Calculated properties

We ran DFT-HSE06 on a neutral nitrogen-site vacancy (next to 1 Ga and 3 In) in ScIn3GaN5 (space group R3m) (30-atom simulation cell) and found that its theoretical widest gap near the Fermi level is 1.382 eV and its theoretical gap between filled and empty levels is 0.000 eV.

We ran DFT-PBEsol on MgYPd5AsP (space group P4mm) and found that its density of states within about 0.4 eV of the Fermi level is 0.299 states/eV per atom, its shear modulus (Hill average) is 45.27 GPa, its Young's modulus (Hill average) is 122.8 GPa, its highest zone-centre vibration of the computed cell is 370.4 cm⁻¹, its energy of mixing from MgYPd5P2 and MgYPd5As2 in the P4/mmm structure is 3.169 meV/atom and its Poisson's ratio (Hill average) is 0.356.

We ran DFT-HSE06 on Y substituting for Pd (next to 5 Pd and 5 Ti) in Ti3Pd5 (space group P4/mmm) (1 in 20) and found that its density of states within about 0.4 eV of the Fermi level is 0.474 states/eV per atom.

When a molybdenum-on-iron substitution (next to 3 Co and 9 Ni) in Fe4Co3Ni9 (space group R-3m) (8.33% Mo doping) is calculated with DFT-PBEsol, the lattice constant a is 4.941 Å, the lattice constant c is 24.22 Å, the mean distance from the doped site to its 12 nearest neighbours is 2.494 Å and the change in volume per atom is 0.805 %.